According to r2SCAN, Ti3Al4C6 (R-3m) has a shear modulus of 138 GPa, a Young's modulus of 338 GPa, a Poisson ratio of 0.23, a density of 3.83 g/cm³, a hydrostatic bulk modulus of 207 GPa and a universal anisotropy index of 0.12. According to r²SCAN+rVV10, Sr8BiSb5 (I-4, #82) has a shear modulus of 18.1 GPa, a Young's modulus of 46.6 GPa, a Poisson ratio of 0.28, a density of 5.09 g/cm³, a hydrostatic bulk modulus of 35.7 GPa and a universal anisotropy index of 0.60. According to r²SCAN+rVV10, TaIrS4 (Pmn2_1, #31) has a shear modulus of 26.4 GPa, a Young's modulus of 67.2 GPa, a Poisson ratio of 0.27, a density of 7.17 g/cm³, a hydrostatic bulk modulus of 35.1 GPa and a universal anisotropy index of 10. According to r²SCAN+rVV10, EuOI (europium oxyiodide) (P4/nmm, #129) has a shear modulus of 19.6 GPa, a Young's modulus of 49.2 GPa, a Poisson ratio of 0.25, a density of 6.67 g/cm³, a hydrostatic bulk modulus of 24.6 GPa and a universal anisotropy index of 2.5. At the r2SCAN level, LaRh2As (Cmcm, #63) shows a shear modulus of 51.1 GPa, a Young's modulus of 136 GPa, a Poisson ratio of 0.33, a density of 8.97 g/cm³, a hydrostatic bulk modulus of 136 GPa and a universal anisotropy index of 0.17. According to r2SCAN, CaPd2In7 (I4/mmm) has a shear modulus of 30.1 GPa, a Young's modulus of 78.2 GPa, a Poisson ratio of 0.30, a density of 7.57 g/cm³, a hydrostatic bulk modulus of 65.0 GPa and a universal anisotropy index of 0.14. At the r2SCAN level, Bi2MgPtO6 (P2_1/c, #14) shows a shear modulus of 62.5 GPa, a Young's modulus of 156 GPa, a Poisson ratio of 0.25, a density of 9.68 g/cm³, a hydrostatic bulk modulus of 103 GPa and a universal anisotropy index of 0.20. According to r²SCAN+rVV10, C14H8Mn2MoN12 (P-1, #2) has a shear modulus of 11.1 GPa, a Young's modulus of 28.2 GPa, a Poisson ratio of 0.27, a density of 1.91 g/cm³, a hydrostatic bulk modulus of 19.6 GPa and a universal anisotropy index of 1.7. At the r2SCAN level, Rh2Zn11 (I-43m) shows a shear modulus of 53.2 GPa, a Young's modulus of 139 GPa, a Poisson ratio of 0.31, a density of 8.47 g/cm³, a hydrostatic bulk modulus of 119 GPa and a universal anisotropy index of 0.05. At the r2SCAN level, CaAl2S4 (calcium thioaluminate) (Fddd, #70) shows a shear modulus of 26.9 GPa, a Young's modulus of 67.9 GPa, a Poisson ratio of 0.26, a density of 2.41 g/cm³, a hydrostatic bulk modulus of 46.3 GPa and a universal anisotropy index of 0.92. According to r²SCAN+U, Ba5Sm8Mn4O21 (I4/m, #87) has a shear modulus of 56.9 GPa, a Young's modulus of 147 GPa, a Poisson ratio of 0.30, a density of 6.98 g/cm³, a hydrostatic bulk modulus of 119 GPa and a universal anisotropy index of 0.29. According to r2SCAN, Cs2MgF4 (I4/mmm) has a shear modulus of 18.7 GPa, a Young's modulus of 48.2 GPa, a Poisson ratio of 0.29, a density of 4.72 g/cm³, a hydrostatic bulk modulus of 36.8 GPa and a universal anisotropy index of 1.1.